First-principles data

Calculations on a molybdenum-on-magnesium substitution in NaCl-type magnesium selenide (1 in 27) with PBEsol (remark: doubtful: the moment doesn't fit the electron count, so bands are partly filled on this k-mesh) yield a total spin magnetic moment of the cell of 2.746 Bohr magnetons and a maximum site-projected spin moment of 1.955 Bohr magnetons.

Calculations on a neutral vacant potassium site in CsK2O2Rh in No. 139 (30-atom cell) with r²SCAN yield a total spin magnetic moment of the cell of 9 Bohr magnetons and a maximum site-projected spin moment of 1.073 Bohr magnetons.

Calculations on an iron-on-silicon substitution in sillimanite (Al2O5Si) (1 in 4) with LDA yield a total spin magnetic moment of the cell of 4 Bohr magnetons and a maximum site-projected spin moment of 2.931 Bohr magnetons.

With BLYP, we obtain for an antimony-on-zinc substitution (next to 2 S and 2 Se) in Cd2S2Se3Zn3 in No. 44 (1 in 9) (remark: doubtful: the moment doesn't fit the electron count, so bands are partly filled on this k-mesh) a total spin magnetic moment of the cell of 0.833 Bohr magnetons and a maximum site-projected spin moment of 0.452 Bohr magnetons.

Calculations on a bismuth-on-manganese substitution in Cu3LiMnSe4 in No. 215 (1 in 4) with HSE06 yield a total spin magnetic moment of the cell of 8 Bohr magnetons and a maximum site-projected spin moment of 4.022 Bohr magnetons.

Calculations on a bismuth-on-tellurium substitution in Cd2SeTe in No. 122 (1 in 8) with r²SCAN (remark: doubtful) yield a total spin magnetic moment of the cell of 0.332 Bohr magnetons and a maximum site-projected spin moment of 0.103 Bohr magnetons.

With r2SCAN+D4, we obtain for a neutral vacant barium site in B2Ba2O6Sr in No. 12 (33-atom cell) a total spin magnetic moment of the cell of 2 Bohr magnetons and a maximum site-projected spin moment of 0.174 Bohr magnetons.

Calculations on a calcium-on-vanadium substitution in zircon scandium orthovanadate (1 in 8) with r²SCAN (remark: doubtful: the cell isn't fully relaxed) yield a total spin magnetic moment of the cell of 3 Bohr magnetons and a maximum site-projected spin moment of 0.822 Bohr magnetons.